Simulation summary

formula, system, theory, remark, A_iso(¹¹⁵In) [MHz], b(¹¹⁵In) (A∥ = a + 2b) [MHz]
bixbyite indium oxide, "nearest-neighbor Mo_In–N_O pair, charge +1, spin 1/2, on the In site with 6 O at a mean 2.19 Å, about C1 symmetry, nucleus: In with 5 O at 2.16 to 2.19 Å and 1 N at 2.40 Å, 3.31 Å from the atom with the most spin", r²SCAN on HSE06 geometries, the isotropic part lacks core polarization, 60.0, -0.71